Pb₂SnI₆ (R-3m, No. 166)
functional: LDA
hole eff. mass (directional harmonic avg.): 1.288 m₀
Voigt–Reuss–Hill shear modulus: 8.41 GPa
VRH-averaged elastic modulus E: 21.68 GPa
C11: 32.21 GPa
C12: 11.71 GPa

LaGaSe₂ (P2₁, No. 4)
functional: HISS+SOC
remark: doubtful
hole eff. mass (directional harmonic avg.): 0.571 m₀

Cs₃RbLi₂P₂ (Pm, No. 6)
functional: PBEsol
remark: doubtful
hole eff. mass (directional harmonic avg.): 1.516 m₀

Li₂AgIrCl₆ (P-3m1, No. 164)
functional: LDA
hole eff. mass (directional harmonic avg.): 2.125 m₀

HgHCl (P1, No. 1)
functional: r2SCAN+D3(BJ)
hole eff. mass (directional harmonic avg.): 2.151 m₀
Voigt–Reuss–Hill shear modulus: 4.24 GPa
VRH-averaged elastic modulus E: 10.81 GPa
Poisson's ratio from the Hill-averaged bulk and shear moduli: 0.276
longitudinal wave velocity of the polycrystalline aggregate: 1.547 km/s

CaCdZn₅Se₇ (R3m, No. 160)
functional: PBEsol
hole eff. mass (directional harmonic avg.): 0.455 m₀

MgSbAs (I212121)
functional: rMS-RPBEl
hole eff. mass (directional harmonic avg.): 0.299 m₀
mixing enthalpy with respect to I4122 MgAs₂ and I4122 MgSb₂: 4.091 meV per atom

LiTiRhGe (F-43m, No. 216)
functional: PBEsol
remark: doubtful: two programs disagree under PBEsol
hole eff. mass (directional harmonic avg.): 1.057 m₀